| Crystal | Symmetry | System | Functional | Remark | Result |
|---|---|---|---|---|---|
| amorphous In-Ga-Zn oxide (In:Ga:Zn = 1:3:2) | - | Ga atom (bonded to 4 O; 3.88 Å from the defect) at an O vacancy (charge +2; the missing O was bonded to 1 In, 1 Ga and 2 Zn; nearest metals In at 2.4 Å, Zn at 2.5 Å, Zn at 2.8 Å, Ga at 3.0 Å and Ga at 3.3 Å) | LAK on r2SCAN geometries | such values missed their lab check; a learned potential made the glass | nuclear quadrupole coupling constant C_Q of ⁷¹Ga 19.3 MHz |
| non-crystalline InGaZnO$_4$ | - | O atom (bonded to 3 In and 1 Zn; 3.08 Å from the defect) at interstitial H (charge +1; as a hydroxyl; nearest metals Ga at 2.3 Å, Zn at 2.6 Å, In at 2.8 Å, In at 2.9 Å and In at 3.0 Å) | HSE06 on r2SCAN geometries | such values missed their lab check; a learned potential made the glass; includes a lasting rearrangement of the glass | ¹⁷O C_Q -1.68 MHz |
| clean Mo(110) surface | - | C atom (bonded to O and Mo, and to 3 Mo of the surface; C-O 1.25 Å, C-Mo 2.26 Å, C-surface Mo 2.07 to 2.62 Å) of intact adsorbed Mo(CO)6, coverage 0.89 per nm² | RPBE ΔSCF on r2SCAN+rVV10 geometries | not checked against measurements; partly dissociated, with a bond stretched by over 18% | chemical shift ΔE$_b$ of the C 1s photoelectron line after adding the work function of the surface without adsorbates, taking C attached to O and Mo in gas-phase Mo hexacarbonyl as zero -3.69 eV |
| adsorbed SOCl$_2$ on the Si$_{0.5}$Ge$_{0.5}$(100)-2×1 surface with singly H-terminated dimers (one H per dimer atom) | - | coverage 0.82 per nm², intact | r2SCAN+rVV10 | one random arrangement of the alloy; at best metastable, as a reacted form is lower in r2SCAN+rVV10 | energy cost of deforming the surface to its adsorbed geometry 0.01 eV; distortion energy of the adsorbate, E$_{dist}$,ads 0.00 eV; interaction energy of the strained adsorbate and surface in the distortion/interaction analysis -0.37 eV; nonlocal dispersion contribution to the adsorption energy -0.24 eV; change in zero-point energy upon adsorption 0.01 eV; maximum harmonic frequency of the adsorbate 1240 cm⁻¹ |
| WOI4 adsorbed on Si-terminated tetragonal WSi2(112) | - | - | rev-vdW-DF2 | the surface itself rearranges; some starts fell apart, so it may be short-lived | smallest bond length between W of the adsorbate and Si of the surface 2.48 Å; shortest W(adsorbate)–W(surface) bond length 3.23 Å; smallest bond length between I of the adsorbate and Si of the surface 2.58 Å; smallest bond length between O of the adsorbate and Si of the surface 1.71 Å; r$_{max}$(W–I), adsorbate-internal bonds 3.03 Å; r(W–O) within the adsorbate 1.89 Å |
| gas-phase reaction MoCp(CO)2(NO) → MoCp(CO)(NO) + CO | - | - | CCSD(T)//PBE0-D3(BJ) | the same calculation in ωB97M-V missed its lab check; a ground state's spin is unsure | Δ$_r$H(298 K) 205.7 kJ/mol |
| gas-phase dissociative ionization e⁻ + InMe2(NEtMe) → InMe(NEtMe)⁺ + CH3 + 2 e⁻ | - | - | B2GP-PLYP-D3(BJ)//ωB97X-D3(BJ) | not checked against measurements | 0 K thermochemical threshold energy 8.50 eV |
| Ir(111) slab with a p(2×2) array of O adatoms in threefold fcc positions (¼ monolayer) | - | N atom (in H4NSi3; bonded to 3 Si, and to Ir of the surface) of reacted trisilylamine (split into H4NSi3 (on Ir and O) and 5 × H (on Ir)), coverage 0.98 per nm² | RPBE ΔSCF on r2SCAN+rVV10 geometries | not checked against measurements; other products may be lower | E$_B$(N 1s) + Φ(adsorbate-free surface) − E$_B$(N 1s of N bonded to 3 Si in gas-phase SiH$_3$(NSi$_2$H$_6$)) -0.91 eV |
| t-BaTiO$_3$(001) (space group P4mm) between Ru-terminated RuAl(001) electrodes in short circuit | - | 17 cation planes thick, ending in BaO, CsCl-type RuAl strained to fit the film, abrupt single-domain model, at the interface that the polarization points away from | r2SCAN+rVV10 | not checked against measurements; the electrode is strained by up to 5.9% | number of contacts per unit area between film O and electrode Ru atoms 6.4 per nm²; minimum d(O–Ru) across the interface (film O, electrode Ru) 2.05 Å; average O(film)–Ru(electrode) contact distance 2.05 Å; number of contacts per unit area between film Ba and electrode Ru atoms 31.8 per nm²; minimum d(Ba–Ru) across the interface (film Ba, electrode Ru) 2.72 Å; average Ba(film)–Ru(electrode) contact distance 3.48 Å |
| clean Ru(0001) surface | - | bis(ethylcyclopentadienyl)ruthenium adsorbed on a full inhibitor layer of pyridine (bound by pyridine → pyridine*; 2.5 per nm²), 1.57 nm² cell, gas at 10 Pa | transition-state theory on r2SCAN+rVV10 | not checked against measurements; with estimated vibrations | log10 θ$_{eq}$ of the intact molecule at 250 °C, neglecting reactions -6.3 |
| the first intermediate in the aqueous cleavage of the Si-Ge bond of Si(OH)3-GeH3 (a cluster model of SiGe) by water | - | 3 further explicit waters, in pure water, associative path; at this point: adduct | B3LYP-D4/C-PCM | - | r(Si–Ge_leaving) 2.395 Å |
| amorphous Si3N4 with 4.3 NH2 and 4.3 NH per nm² | - | F atom (bonded to Si of the surface) of reacted NF3 (split into N2 (with N from the slab, with no bond to the surface), 2 × F (on Si) and HF (with H from the slab, with no bond to the surface)), coverage 0.86 per nm² | PBEsol ΔSCF on r2SCAN+rVV10 geometries | not checked against measurements; one small patch, and a learned potential made the glass; the surface is metastable, as it has a lower form; other products may be lower | F 1s XPS chemical shift referenced to the F atom bonded to N in the free NF$_3$ molecule -4.83 eV |
| SiHBr$_3$* decomposition to SiHBr$_2$* + Br* on the Si termination of C49-TiSi$_2$(021) in the a < c < b cell setting | - | - | optB88-vdW//rev-vdW-DF2 | not checked against measurements | reaction energy with each species adsorbed separately -1.31 eV |
| free-standing Hf$_{0.5}$Zr$_{0.5}$O$_2$ slab (parent phase: tetragonal P42/nmc, orientation: (101), cation layers: 8) | - | indexed on a 3.6 × 3.6 × 5.2 Å cell, Hf and Zr in alternate planes, with 4 × (O replaced by 2 F) on each face per 45 Å² cell | r2SCAN+rVV10 | not checked against measurements; the film left that phase as it relaxed, and what it became depends on the search | excess energy normalised to surface area, averaged over both sides, taking the crystal and free HF and H$_2$O at 0 K as zero -1.203 J/m2; total energy referenced to the monoclinic (P21/c) bulk crystal and isolated HF and H$_2$O at T = 0 K -116.7 meV per cation; reaction energy relative to the bare film per O replaced by 2 F, consuming HF and releasing H$_2$O (negative if favorable) -1.908 eV; magnitude of the vacuum-level offset between the two faces 0.35 eV |
| clean Cu(111) surface | - | reaction Hf(NMe2)4 → C8H23HfN4* + H* (by C-H scission; Hf(NMe2)4 = tetrakis(dimethylamido)hafnium) at a full inhibitor layer of 1,3-dimethylimidazol-2-ylidene (bound by IMe → C5H7N2* + ½ H2; 3.4 per nm²), less one molecule per cell,, 1.48 nm² cell, gas at 10 Pa | transition-state theory on r2SCAN+rVV10 | not checked against measurements; a product has no bond to the surface, and might desorb; from a constrained structure, not a true saddle; its electronic state is in doubt; the inhibitors move aside, over an unknown barrier; with estimated vibrations | lg(k$_{rev}$/s⁻¹), T = 250 °C 11.1 |
| amorphous In-Zn oxide (In:Zn = 1:1) | - | In atom (bonded to 6 O at 2.16 to 2.25 Å), defect-free, quenched sample 3 | HSE06 on r2SCAN geometries | such values missed their lab check, which had only other elements; a learned potential made the glass | indium-115 quadrupolar coupling C_Q 129 MHz |
| β-Mo$_2$N(001) surface reaction Mo(NH)Cl$_3$(ad) + H(ad) → Mo(NH)Cl$_2$(ad) + HCl(ad) (Mo/N termination) | - | - | harmonic transition-state theory on RPBE//rev-vdW-DF2 | the program warned about an electronic state; the saddle is mainly another motion than the bond's breaking | log10 of the forward rate coefficient in s⁻¹ per surface site at 200 °C, for unit coverages of the reactants -12.2; log10 of the forward rate coefficient in s⁻¹ per surface site at 300 °C, for unit coverages of the reactants -7.5; log10 of the forward rate coefficient in s⁻¹ per surface site at 400 °C, for unit coverages of the reactants -4.2; log10 of the reverse reaction rate per site in s⁻¹ at unit coverages and 300 °C 8.2 |
| the gas-phase dissociation AlCl3(NHMe2)⁻ → AlCl3⁻ + HNMe2 | - | - | ωB97M-V//ωB97X-D3(BJ) | not checked against measurements; the ion is at best metastable; a dipole-bound anion wouldn't show in this basis | energy of dissociation at 0 K 0.25 eV |
| gaseous WCl4Br | - | name: bromotetrachlorotungsten | binary-encounter-Bethe (BEB) theory on Hartree-Fock orbitals with an ωB97M-V threshold | not checked against measurements; its ionization threshold is unsure; Hartree-Fock's electronic state may differ from DFT's | Maxwellian electron-impact ionization rate coefficient at T$_e$ = 2 eV 3.3e-16 m³/s; Maxwellian electron-impact ionization rate coefficient at T$_e$ = 3 eV 3.1e-15 m³/s; Maxwellian electron-impact ionization rate coefficient at T$_e$ = 5 eV 2.3e-14 m³/s; Maxwellian electron-impact ionization rate coefficient at T$_e$ = 10 eV 1.3e-13 m³/s |
| cluster of 5 copper atoms on the (0001) face of α-Al$_2$O$_3$ fluorinated with 15.3 bridging fluorine atoms per square nanometer | - | lowest form found, unreacted with the surface | r2SCAN+rVV10 | this method missed its lab check | island binding energy per atom with respect to well-separated adatoms (> 0 if bound) 1.83 eV; dissociation energy for loss of one atom as an isolated adatom 2.39 eV; formation energy per atom relative to the bulk metal 2.16 eV; per-atom atomization energy of the supported cluster, to free atoms and the bare surface 1.97 eV; ΔE of fission into supported clusters of size 3 and 2 2.69 eV |
| Sr–I pair (neutral atoms, isolated) | - | lowest electronic state found, relative to the separate atoms | scalar-relativistic CCSD(T) | not checked against measurements | interaction energy ΔE$_{int}$ at 0.4 Å 5504.5 eV; interaction energy ΔE$_{int}$ at 0.45 Å 3925.2 eV; interaction energy ΔE$_{int}$ at 0.5 Å 2906.8 eV; interaction energy ΔE$_{int}$ at 0.6 Å 1697.6 eV; interaction energy ΔE$_{int}$ at 0.7 Å 1016.6 eV; interaction energy ΔE$_{int}$ at 0.8 Å 618.0 eV |
| Al adatom on the Al/Cu-terminated (001) surface of C2/m CuAl | - | ideal cut, lowest-energy termination, cell with β = 125° | r2SCAN + transition-state theory with r2SCAN vibrations | this method missed its lab check on pure metals' adatoms | log10 of the defect diffusion coefficient along [0$\bar{1}$0] in cm²/s at 300 °C -6.7; log10 of the surface mass-transport diffusivity δD (cm³/s) at 100 °C along [0$\bar{1}$0], stoichiometric crystal -22.4; log10 of the surface mass-transport diffusivity δD (cm³/s) at 300 °C along [0$\bar{1}$0], stoichiometric crystal -18.1; log10 of the surface mass-transport diffusivity δD (cm³/s) at 400 °C along [0$\bar{1}$0], stoichiometric crystal -16.9 |
| CH$_3$O_ads → CH$_3$_ads + O_ads on silicon-terminated TaSi$_2$(10$\bar{1}$2) | - | - | harmonic transition-state theory on RPBE//rev-vdW-DF2 | the surface itself rearranges; a structure isn't fully relaxed | log10 of the reverse reaction rate per site in s⁻¹ at unit coverages and 300 °C -7.4 |
| gas-phase reaction [TiI4]2 → 2 TiI4 | - | - | ωB97M(2)//PBE0-D3(BJ) | not checked against measurements; the dimer is a loose pair | heat of dissociation at 298 K 21.9 kJ/mol |
| gas-phase reaction ZrCl3(OEt) → ZrHCl3 + MeCHO | - | - | transition-state theory on PBE0-D3(BJ) | not checked against measurements; the saddle lies below the separated products | log10(k∞/s⁻¹) at 200 °C -11.9; log10(k∞/s⁻¹) at 300 °C -6.8; log10(k∞/s⁻¹) at 400 °C -3.7 |
| *SiHCl$_2$ → *SiCl$_2$ + *H over Rh(111) | - | - | harmonic transition-state theory on RPBE//rev-vdW-DF2 | the saddle is mainly another motion than the bond's breaking | log₁₀ of the forward rate constant k$_f$ (s⁻¹) at 200 °C 12.3; log₁₀ of the forward rate constant k$_f$ (s⁻¹) at 300 °C 12.4; log₁₀ of the forward rate constant k$_f$ (s⁻¹) at 400 °C 12.5; log10 of the reverse reaction rate per site in s⁻¹ at unit coverages and 300 °C 4.1 |
| aqueous-phase [Zn(H$_2$NSO$_3$)(H$_2$O)$_5$]+ | - | octahedral, singlet, ligand bound by 1 amide N; ligand, in any protonation state: sulfamate | B3LYP-D4/C-PCM with no outer waters | - | highest harmonic vibrational frequency 3823 cm⁻¹ |
| the aqueous cleavage of the Si-N bond of SiF-NH at a corner of the cage Si4(NH)6, whose other corners bear H (a cluster model of silicon nitride) by F⁻ | - | 3 further explicit waters, etchant at 1 mol/L, associative path | r2SCAN-D4/SMD//B3LYP-D4 | this method missed its lab check; in ωB97M-V/SMD it lies below a neighboring minimum, so is no barrier from that side | free energy of the third transition state (Si-N bond breaking) with respect to the isolated reactants at 25 °C 29.6 kJ/mol |
| amorphous HfO2 with 6.7 F per nm² | - | ligand transfer F* + SiCl2(CH3)2 → Cl* + SiFCl(CH3)2, which hands Cl to a top Hf atom (originally bonded to 5 F and 1 O), 1.19 nm² cell | HSE06-D3(BJ)//r2SCAN+rVV10 | not checked against measurements; one patch of a glass that a learned potential made; the surface is metastable, as it has a lower form | E$_{ads}$ of the reactant prior to reaction (more negative = stronger binding) -1.14 eV; E$_{rxn}$, isolated reactants to isolated products -0.24 eV; ΔE from separated reactants to adsorbed products, prior to desorption -0.86 eV; energy of the desorbed gaseous product relative to its adsorbed state 0.62 eV |
| Lu$_5$Sn$_3$ | P6$_3$/mcm | r2SCAN structure | HSE06 + Boltzmann transport with a constant mean free path | not checked against measurements | three-axis-averaged transverse orbital Δρ/ρ(0) at Bℓ = 100 T nm (ℓ the mean free path) 2.9 %; three-axis-averaged transverse orbital Δρ/ρ(0) at Bℓ = 1000 T nm (ℓ the mean free path) 60 %; longitudinal orbital MR ratio [ρ(B) − ρ(0)]/ρ(0) at Bℓ = 100 T nm, three-axis mean 1.3 %; longitudinal orbital MR ratio [ρ(B) − ρ(0)]/ρ(0) at Bℓ = 1000 T nm, three-axis mean 21 % |
| alpha-GeTe | R3m | Ar interstitial (Ar$_{i}$), with the pure elements as reservoirs | DFT-HSE06 | a lower state may be missing; the guest may have taken a host atom's site; not checked against measurements | midgap formation energy 3.03 eV; stable charge state q at midgap E$_F$ 0.00 e; formation energy in the 0 charge state with the Fermi level at the valence band maximum 3.03 eV; formation energy in the -2 charge state with the Fermi level at the valence band maximum 4.01 eV |
| hexagonal La$_2$O$_3$ | - | vanadium at the La position | DFT-r2SCAN | - | μ_V in the PAW sphere at defect charge state q = +1 0.93 Bohr magnetons; μ_V in the PAW sphere at defect charge state q = 0 1.81 Bohr magnetons; μ_V in the PAW sphere at defect charge state q = -1 2.50 Bohr magnetons; μ_V in the PAW sphere at defect charge state q = -2 2.83 Bohr magnetons; μ_V in the PAW sphere at defect charge state q = -4 2.77 Bohr magnetons |